Calculated properties

amorphous In-Zn oxide (In:Zn = 2:1), In atom (bonded to 6 O; 3.99 Å from the defect) at an O vacancy (charge 0; the missing O was bonded to 3 In; nearest metals In at 1.9 Å, In at 2.0 Å, In at 2.5 Å, Zn at 3.0 Å and Zn at 3.1 Å) by r2SCAN (remark: such values missed their lab check, which had only other elements; a learned potential made the glass) -> ¹¹⁵In quadrupolar coupling constant C_Q -223 MHz, ηQ 0.41
non-crystalline In-Ga oxide of metal composition In:Ga = 2:1, In atom (bonded to 5 O; to 6 O without the defect; 2.90 Å from the defect) at an O vacancy holding one H (charge -1; as H on metal; the missing O was bonded to 1 In and 2 Ga; nearest metals Ga at 1.7 Å, Ga at 1.9 Å, In at 1.9 Å, In at 3.2 Å and In at 3.3 Å) by r2SCAN (remark: such values missed their lab check, which had only other elements; a learned potential made the glass; it may ionize in a larger cell; metals trap two of the electrons, and in HSE06 such forms are almost never as stable as charge +1; the sign means little, as η is near 1) -> ¹¹⁵In quadrupolar coupling constant C_Q 226 MHz, ηQ 0.99
non-crystalline In-Zn oxide of metal composition In:Zn = 5:1, In atom (bonded to 5 O; 2.32 Å from the defect) at an O vacancy holding two H (charge +2; as one H on metal and a hydroxyl; the missing O was bonded to 3 In; nearest metals In at 2.0 Å, In at 2.1 Å, In at 2.3 Å, Zn at 3.4 Å and In at 3.6 Å) by HSE06 on r2SCAN geometries (remark: such values missed their lab check, which had only other elements; a learned potential made the glass) -> ¹¹⁵In quadrupolar coupling constant C_Q 406 MHz